DFT results

Q: What does ωB97M-V//ωB97X-D3(BJ) give for gaseous Fe(C6H6)(C4H6)⁻ (anion of: (benzene)(butadiene)iron) (remark: the ion is at best metastable)?
A: The spin degeneracy of the electronic ground state is 2.

Task: estimate the ωB97M-V//ωB97X-D3(BJ) result for gaseous V(SiHCl2)Cl3.
Answer: ground-state spin degeneracy 2S+1 2

Task: estimate the ωB97M-V//ωB97X-D3(BJ) result for gaseous Ir(CH3CH2O)F5.
Answer: ground-state spin degeneracy 2S+1 4

Q: What does ωB97M-V//ωB97X-D3(BJ) give for gaseous Fe(C2Me2)(CO)4⁺ (cation of: (2-butyne)tetracarbonyliron)?
A: The spin degeneracy of the electronic ground state is 2.